DFT results

formula; system; method; remark; result
BaS3(001) on BaTe(100); -; r2SCAN+rVV10 with HSE06 band edges; -; "band offset VBM(film) − VBM(substrate) -1.65 eV; band offset CBM(film) − CBM(substrate) -1.25 eV"
BaTe2(101)/PbZrO3(011) interface; -; r2SCAN+rVV10; -; "interfacial work of separation 0.96 J/m²; d_min (film–substrate) 2.46 angstrom; interface dipole barrier -0.90 eV"
TiAl3 on Ga2AsSb(110); -; r2SCAN; -; interfacial energy 1.11 J/m²
P21/m V2O5(001) on P21/c NdCuS2(001); -; r2SCAN+rVV10 with HSE06 band edges; 4f levels left out; "band offset VBM(film) − VBM(substrate) -1.95 eV; band offset CBM(film) − CBM(substrate) -1.19 eV"
Fe3Ru on amorphous HfO2; -; r2SCAN with HSE06 band edges; "a learned potential made the glass; doubtful"; hole Schottky barrier 3.554 eV
In0.8125Al0.1875As0.625Sb0.375/AlxGa1−xSb (x = 0.1875) heterostructure, (001) orientation, at the in-plane lattice constant of InAs; -; HSE06+SOC; -; "band offset CBM(second layer) − CBM(first layer) 0.641 eV; band offset VBM(first layer) − VBM(second layer) -0.232 eV; calculated band gap Eg of the first layer 0.401 eV; calculated band gap Eg of the second layer 0.810 eV"
Ba3SnO(110)/hexagonal MoS2(0001) interface; -; r2SCAN+rVV10; -; "d_min (film–substrate) 3.05 angstrom; interface dipole barrier -2.91 eV"
HfW2(100)/Cd2GeAs4(001) interface; -; r2SCAN+rVV10; -; "d_min (film–substrate) 2.53 angstrom; interface dipole barrier -0.34 eV"
InGaAs2(112) [zincblende (110)] on BAs(110); -; r2SCAN+rVV10 with HSE06 band edges; -; "band offset VBM(film) − VBM(substrate) 0.17 eV; band offset CBM(film) − CBM(substrate) -1.03 eV"
MoSi2(001)/ZrOS(110) interface; -; r2SCAN+rVV10 with HSE06 band edges; this method failed a lab check: a barrier's change between two metals on one substrate; "electron Schottky barrier 0.79 eV; hole Schottky barrier 2.69 eV"
Ge_Si at the Er3Si5(11-21)/Si(001) interface; 1.69×10¹⁴ atoms/cm²; r2SCAN; "an idealized interface; this method failed its lab check"; E_rel (Si site, Er3Si5 interior, main interface site = 0) 0.19 eV
NdB6(111)/Cu2ZnGeSe4(103) interface; -; r2SCAN+rVV10 with HSE06 band edges; "this method failed a lab check: a barrier's change between two metals on one substrate; 4f levels left out"; "electron Schottky barrier 0.10 eV; hole Schottky barrier 0.70 eV"